compound & space group & theory & density of states within about 0.4 eV of the Fermi level [states/eV per atom] & spin polarisation near the Fermi level [%] & largest spin moment on one atom [μB] \\
\hline
Fe10 Si1 Sn1 & C2/m & DFT (r2SCAN) & 0.601 & -35.51 & 2.690 \\